crystal	symmetry	system	theory	remark	result
SrRuP	P4/nmm	neutral Ru interstitial, 24-atom cell	r²SCAN	-	average DOS within approximately ±0.4 eV of the Fermi level 0.499 states/eV per atom
SrHOI	P6₃mc	sulfur replacing iodine (SI), on 1 of 8 sublattice sites	r²SCAN	-	total spin moment per cell 1 μB; maximum spin magnetic moment on a single atom 0.755 μB
MnFeCo₆Ni₆	P-6	-	r²SCAN	-	average volume per atom 10.8 Å³ per atom
Mo₃S₂SeTe₃	Cm	two-dimensional crystal, 2L	optB86b-vdW	doubtful	electron affinity (EA) 4.75 eV
CaRh₂Al₂	P4/mbm	-	r²SCAN	-	average volume per atom 16.1 Å³ per atom
Zr5Te6	P-3m1	Hf substituting for Zr (site 4 of 4), 1 in 15	PBEsol	-	ΔE_sub 0.45 eV
Ag6Cu	R-3m	(11-20) surface, 5.7 Å film	HSE06	doubtful: it includes the strain energy of another functional's geometry	surface energy per unit area 0.95 J m⁻²
YPdGa₂	Cmcm	tin replacing gallium (SnGa), on 1 of 16 sublattice sites	HSE06	-	average DOS within approximately ±0.4 eV of the Fermi level 0.310 states/eV per atom
Cu2HgSnTe4	I-42m	Cr substituting for Hg, 1 in 4	HSE06	-	ΔE_sub 0.27 eV
CaSc₂Pd₂ (100)	P4/mbm	7.8 Å thick layer	optPBE-vdW	-	workfunction 3.65 eV
VTeSe₄	C2/m	antimony replacing tellurium (Sb_Te), on 1 of 6 sublattice sites	HSE03	-	total spin moment per cell 7.048 μB; maximum spin magnetic moment on a single atom 1.730 μB
Y₂Pd₂Cu₃ (110)	C2/m	7.7 Å thick layer	r²SCAN	-	workfunction 3.20 eV